Calculated properties

According to ωB97M-V/C-PCM//B3LYP-D4, HF₂⁻/NH₄⁺ attack on the Si–O bond of Si(NH₂)₂(OH)–OSiH₃ (SiON cluster model) in water (3 further explicit waters, etchant at 1 mol/L, its parts already together, associative path) (remark: this method missed its lab check; probably overstates the barrier, as another protonated group would leave first) has an activation free energy at 25 °C (largest rise from the reactants or any earlier minimum) of 88.2 kJ mol⁻¹ and a log10(k_Eyring/s⁻¹) per bond at 25 °C with 1 mol/L pre-associated etchant of -2.7.

At the LC-ωPBE-D3(BJ)/SMD//B3LYP-D4 with no outer waters and a literature proton hydration energy level, the solution-phase equilibrium [Ta(HPO₄)(OH)₄(H₂O)]⁻ ⇄ [TaO(HPO₄)(OH)₃(H₂O)]²⁻ + H⁺ (solvent: water) (ligand, in any protonation state: phosphate) (remark: the same calculation in ωB97M-V/SMD missed its lab check; the method's mean absolute error on like measurements is 4.1 log units) shows a −log₁₀ K_a (T = 25 °C) of 8.1.

According to RPBE at r2SCAN's lattice, the complex formed by substitutional silicon on the hafnium site and substitutional fluorine on the oxygen site in HfZrO₄ (HZO) in Pc (polar orthorhombic phase, Hf and Zr in alternate (001) planes, charge +1, at a 3-fold site of O, C1 symmetry, local vibrational mode: the highest of 3) (remark: its lab check passed, but had no case like this) has a vibrational frequency in the harmonic approximation of 968 cm^-1.

According to PBEsol on HSE06 geometries, the complex formed by substitutional nitrogen on the oxygen site and substitutional nitrogen on the oxygen site in InGaZnO₄ (IGZO) in P2/m (Ga and Zn ordered in rows, charge +2, spin 1, on the O site with 2 Ga and 2 Zn at a mean 1.99 Å and the O site with 3 In and 1 Zn at a mean 2.12 Å, about C1 symmetry, nucleus: In with 5 O at 2.08 to 2.31 Å and 1 N at 2.22 Å, 2.22 Å from the atom with the most spin) (remark: the ground state is unsure) has a quadrupolar coupling constant C_Q of ¹¹⁵In of 149 MHz and a Voronoi spin population of the atom of 0.044 electrons.

According to HSE06 ΔSCF, a Zr atom (bonded to 6 O at 2.09 to 2.44 Å and 1 Cl at 2.45 Å; bonded to the added Cl; 1.8 Å into the orthorhombic Hf0.5Zr0.5O2 from the interface) at an O vacancy with added Cl (charge -1; 0.6 Å into the orthorhombic Hf0.5Zr0.5O2 from the interface) in a stack of o-Hf₀.₅Zr₀.₅O₂(100)/a-SiO₂ heterostructure (remark: atoms' shifts narrowly missed their lab check; one small model of the interface; the alloy is an ordered stand-in) has a Zr 3d core-level shift from the average line within undefected orthorhombic-phase Hf₀.₅Zr₀.₅O₂ of -2.72 eV.

According to DFT-r2SCAN, an O atom (bonded to 1 In, 1 Ga and 1 Zn; 3.03 Å from the defect) at an O vacancy holding one H (charge +1; as H on metal; the missing O was bonded to 1 In and 2 Ga; nearest metals Ga at 1.6 Å, Ga at 2.8 Å, In at 2.8 Å, In at 2.9 Å and Zn at 3.2 Å) in amorphous indium gallium zinc oxide with an atomic ratio of In:Ga:Zn = 1:2:1 (remark: such values missed their lab check; a learned potential made the glass) has a NQCC C_Q for ¹⁷O of 5.28 MHz and an asymmetry η_Q of the quadrupole coupling tensor of 0.57.

At the rev-vdW-DF2 level, solid Na4(C8H6F6NO)4 (C8H6F6NO has SMILES C=CCN=C(C=C([O-])C(F)(F)F)C(F)(F)F) (molecular crystal, space group P21/c, 4 formula units per primitive cell, an ordered model of a disordered crystal) shows a ρ_calc of 1.705 g/cm3 and a lattice parameter along the unique axis of 21.306 Å.

According to DFT-HSE06, a Ga vacancy near the interface of SiO₂ on the polar faces of Al₀.₂₅Ga₀.₇₅N (5.8 Å into the Al0.25Ga0.75N from interface 1, the metal face, (0001), of Al0.25Ga0.75N against SiO2, at a site bonded to 4 N) (remark: one site in one model; the defect moves or rebonds away from this site; not converged with the cell's size; an unsure charge correction; this method missed its lab check) has a vertical transition level relative to the valence band maximum of Al₀.₂₅Ga₀.₇₅N, q = +4 → +3 of 0.99 eV, a reorganization energy in the final charge state, q = +4 → +3 of 0.70 eV, a vertical transition level relative to the valence band maximum of Al₀.₂₅Ga₀.₇₅N, q = +3 → +4 of -0.38 eV, a reorganization energy in the final charge state, q = +3 → +4 of 0.67 eV and a configuration coordinate displacement ΔQ for the +4/+3 transition of 2.5 amu^½ Å.

According to DFT-HSE06, a near-interface Si vacancy in an a-SiO₂/a-InGaZnO₄ stack (1.8 Å into the amorphous SiO2 from interface 1) (remark: one site in one model; includes a wider rearrangement of the stack; this method missed its lab check) has a +2/+1 trap level above the valence band edge of amorphous InGaZnO₄ of 1.09 eV and a +1/0 trap level above the valence band edge of amorphous InGaZnO₄ of 1.64 eV.

At the r2SCAN+rVV10 level, N adsorbed on clean Mo(211), coverage 12.4 nm⁻² (0.97 nm² cell) (remark: a rebuilt layer, which a real surface needn't reach; r2SCAN+rVV10's magnetism here may be an artefact) shows a q_Mo from Bader analysis before modification, averaged over surface Mo that will bond to 3 added N of -0.08 e, a mean QTAIM (Bader) atomic charge of surface Mo in the modified surface, 3 added N attached of 1.15 e, a mean d(Mo–Mo) of intact back bonds, pre-modification, surface Mo receiving 3 added N of 2.676 Å and a mean bond distance from surface Mo carrying 3 added N to its back-bonded Mo neighbours, intact bonds, after modification of 2.921 Å.

At the HSE06 (relaxed in HSE06) + transition-state theory with r2SCAN prefactors level, H_i in a-Ga₂O₃ (remark: a learned potential made the glass; the activation energy is too high, to judge by measurements) shows a std. dev. over samples of the defect's diffusion activation energy, q = +1, 100–400 °C of 0.21 eV.

At the HSE06 on r2SCAN geometries level, an O atom (neighbours Zn at 1.84 Å (which has 3 O), Zn at 1.89 Å (4 O), In at 2.02 Å (5 O); 3.56 Å from the defect) at an O vacancy (charge 0; the missing O was bonded to 1 In and 3 Zn; nearest metals Zn at 1.7 Å, In at 2.4 Å, Zn at 2.4 Å, Zn at 2.7 Å and Zn at 3.0 Å) in amorphous indium zinc oxide with an atomic In:Zn ratio of 1:2 (remark: such values missed their lab check; a learned potential made the glass) shows a NQCC C_Q for ¹⁷O of 4.13 MHz and an asymmetry η_Q of the quadrupole coupling tensor of 0.77.

According to ωB97M-V//r2SCAN+rVV10 with a CCSD(T) cluster correction, the etch step (*O)2Si(OH)2 + HF(g) + HF(g) → (*O)SiF(OH)2 + *OH + HF(g) (HF breaking the Si-O back bond, with a second HF as the proton's relay) on amorphous SiO₂ (4.1 OH/nm²) (at a site where one Si atom starts bonded to O at 1.60, O at 1.63, O at 1.64, O at 1.64 Å, 1.45 nm² cell) (remark: not checked against measurements; one patch of a glass that a learned potential made; one site of one small amorphous model; the surface is metastable, as it has a lower form) has an initial-state coadsorption energy E_coads for both molecules (negative values indicate binding) of -1.32 eV, an overall reaction energy, separated reactants to separated products of -0.39 eV and a reaction energy before product desorption, relative to the separated reactants of -0.65 eV.

According to RPBE//rev-vdW-DF2, the reaction Al(N(CH3)2)3Cl* → Al(N(CH3)2)3* + Cl* on Al/Cu-terminated θ-CuAl2(101) (remark: the surface itself rearranges) has an activation barrier relative to the adsorbed reactant of 0.55 eV.

At the one-shot HSE06 on r2SCAN+rVV10 orbitals and geometries level, a free-standing wurtzite (P6_3mc) AlN(0001) slab with 7 cation layers (2×2 cell, with 3 × (OH⁻ added on the positive face and H⁺ added on the negative face), doped with 1 Sc for Al per 33 Å² cell, dopants in the outermost cation layer at the polarization's negative face) (remark: not checked against measurements) shows a solution energy (taking up rock-salt ScN and giving off wurtzite AlN) of 1.514 eV per Sc.

According to LAK on r2SCAN geometries, an O atom (bonded to 1 In and 3 Zn; 3.01 Å from the defect) at interstitial H (charge +1; as a hydroxyl; nearest metals Zn at 2.2 Å, Zn at 2.4 Å, Zn at 2.6 Å, Zn at 2.7 Å and In at 2.8 Å) in amorphous In-Zn oxide (In:Zn = 1:5) (remark: such values missed their lab check; a learned potential made the glass) has a NQCC C_Q for ¹⁷O of -1.45 MHz.

At the ωB97M-V/SMD//B3LYP-D4 level, Si–N bond scission in SiF₃-NHSi(CH₃)₃, a molecular model of SiCN, via acidic hydrolysis with H₃O⁺ in water (3 further explicit waters, etchant at 1 mol/L, an alternative to the lowest path found, associative path) (remark: this method missed its lab check; probably too high, as the hydronium must stay beside the bond; ωB97M-V's Si-N barriers are far below those from measured etch rates) shows an activation free energy at 25 °C (largest rise from the reactants or any earlier minimum) of 59.0 kJ mol⁻¹.

At the PBEsol on HSE06 geometries level, Ni on Al's site in α-Al2O3 in R-3c (charge -2, spin 1/2, about C1 symmetry, nucleus: Ni with 4 O at 1.97 to 2.24 Å, part of the defect and with the most spin) (remark: transition-metal guests' couplings missed their lab check; much of the isotropic part may be the PAW potential's error; the orbital term is left out, and may be large) shows a ⁶¹Ni isotropic hyperfine coupling constant a_iso of 65.0 MHz.

At the r2SCAN on HSE06 geometries level, the complex formed by a vacant oxygen site and substitutional tungsten on the hafnium site in monoclinic hafnium oxide (charge -1, spin 3/2, on the O site with 3 Hf at a mean 2.08 Å, about C1 symmetry, nucleus: O with 1 W at 2.02 Å and 2 Hf at 2.02 to 2.09 Å, 2.02 Å from the atom with the most spin) shows an e²qQ/h for ¹⁷O of -1.71 MHz and a Voronoi spin population of the atom of 0.121 electrons.

At the r2SCAN on r2SCAN+rVV10 geometries level, a surface Ta atom (bonded to 10 Ta, and to Cl and Si of the adsorbate; 0.1 Å above the adsorbate-free surface's top heavy atom) beside reacted Si2Cl6 (split into ClSi (on Ta), 5 × Cl (on Ta) and Si (on Ta)) on uncovered (110) face of tantalum (coverage 0.81 per nm²) (remark: other products may be lower) shows a Bader charge on Ta in the ground state of 0.33 e and a Bader charge on Ta in the core-hole state, including the charge of the hole of -0.40 e.

At the PBEsol ΔSCF on r2SCAN+rVV10 geometries level, an N atom (bonded to 2 C and Si) of intact adsorbed SiH2(NEt2)2 on uncovered (111) face of copper (coverage 0.67 per nm²) (remark: its lab check passed, but had no case like this) shows a N 1s core-level binding energy (CLBE, Fermi-level reference, aligned to one measured peak) of 398.40 eV.

At the HISS level, a vacant O site near the interface of orthorhombic-phase Hf₀.₅Zr₀.₅O₂(100) on amorphous Al₂O₃ (2.8 Å into the orthorhombic Hf0.5Zr0.5O2 from interface 2, at a site bonded to 2 Hf + 2 Zr) (remark: one site in one model; the same calculation in HSE06 missed its lab check) shows an effective electron correlation energy, U_eff, of the defect in charge state +1 of 0.14 eV, an effective electron correlation energy, U_eff, of the defect in charge state 0 of 1.34 eV and an effective electron correlation energy, U_eff, of the defect in charge state -1 of 0.33 eV.

At the PW6B95-D3(BJ)//ωB97X-D3(BJ) level, the reactant complex of the gas-phase insertion ScCp2Cl + SiF2 → Sc(SiClF2)Cp2 (singlet) (remark: not checked against measurements) shows an enthalpy minus the summed enthalpies of the isolated reactants, all at 298 K of -105.5 kJ mol⁻¹.

According to DFT-r2SCAN, Mo-doped MgZnO₂ (Pmc2₁), 6.25% Mo_Zn, 1.3×10²¹ cm⁻³ (ordered alloy, periodic array of neutral dopants, at the undoped r2SCAN lattice, site symmetry 1, no spin-orbit coupling) (remark: not checked against measurements; another form is close in energy, and other methods may prefer it; dopant states pin the Fermi level, so the carrier count is an estimate) has a calculated band center of the majority-spin Mo d states within the gap relative to E_VBM of 1.96 eV, a calculated low-energy edge of the majority-spin molybdenum d level in the forbidden gap, referenced to the valence band top of 1.87 eV, a calculated maximum energy of the majority-spin Mo d-derived gap states above the VBM of 2.05 eV, an occupancy of the majority-spin in-gap Mo d level of 100 % and a fraction on Mo of the majority-spin Mo d level in the gap of 79 %.